First-principles data

LaTiAl<sub>2</sub>O<sub>6</sub> (lanthanum titanium aluminum oxide) (space group I-42m) | PBEsol | net magnetization: 0.1 μB/atom
intermetallic MnAl (space group Pm-3m) | PW91 (remark: not the ground state) | net magnetization: 0.0 μB/atom